HISS run on Ni4Pd3Co (No. 139), (100) slab, film thickness 9.2 Å (remark: doubtful: the cells may be in different spin or electronic states, so their differences needn't come from the stated change) finished: E_vac − EF = 4.58 eV
DFT (r2SCAN) run on ZnFe4Hf5 (No. 123), (110) slab, film thickness 4.4 Å finished: E_vac − EF = 4.03 eV
MS1 run on CuMo (No. 123), (110) slab, film thickness 5.4 Å finished: E_vac − EF = 4.13 eV
DFT (PBEsol) run on In3RhCa3Ge2, (10-10)-oriented slab, ~13 Å thick, indexed on the ordered crystal's axes finished: E_vac − EF = 3.22 eV
DFT-LDA run on GaCoGe (No. 216), (110) slab, film thickness 11.8 Å finished: E_vac − EF = 4.71 eV
v2-sregTM run on MoNb2Ti4, (001)-oriented slab, ~12 Å slab cut parallel to {11-20} of the hexagonal parent structure, with Ta occupying the outermost Nb sites finished: E_vac − EF = 4.12 eV
DFT (r2SCAN) run on CuFe3Sc2 (No. 194), (10-10) slab, film thickness 12.5 Å finished: E_vac − EF = 3.34 eV
HSE12 run on Cr8N (No. 136), (100) slab, film thickness 8.2 Å finished: E_vac − EF = 4.67 eV
hybrid DFT (HSE06) run on Mo2WTa (No. 71), (010) slab, film thickness 4.5 Å finished: E_vac − EF = 4.62 eV
DFT (PBEsol) run on Ni4Co2Zr, (101)-oriented slab, ≈11-Å-thick layer with the outermost Ni substituted by Au, indices in the ordered crystal's lattice basis finished: E_vac − EF = 5.15 eV
hybrid DFT (HSE06) run on Ag6Au7 (No. 166), (10-11) slab, film thickness 9.3 Å finished: E_vac − EF = 4.46 eV
r²SCAN+rVV10 run on RhCr2N (No. 160), (11-20) slab, film thickness 8.0 Å finished: E_vac − EF = 4.47 eV
hybrid DFT (HSE06) run on Ag3SeF2 (No. 71), (010) slab, film thickness 5.2 Å (remark: doubtful) finished: E_vac − EF = 5.59 eV
hybrid DFT (HSE06) run on Pd3W, (100)-oriented slab, film thickness ca. 9 Å, {0001} surface in the underlying hexagonal setting, Ni substitution at the outermost Pd positions finished: E_vac − EF = 4.99 eV
HISS run on GaZn2Au2Sc (No. 164), (11-20) slab, film thickness 8.9 Å finished: E_vac − EF = 4.31 eV
DFT (PBEsol) run on PdRhHf4 (No. 65), (100) slab, film thickness 9.2 Å finished: E_vac − EF = 4.03 eV